Q: What does r²SCAN give for neutral Ge on the Si site (site 1 of 2) in ordered Ge0.5Si2.5N4 (I-4, No. 82) (28-atom cell, from the pure elements) (remark: doubtful: it includes the strain energy of another functional's geometry)?
A: The formation energy is 2.68 eV.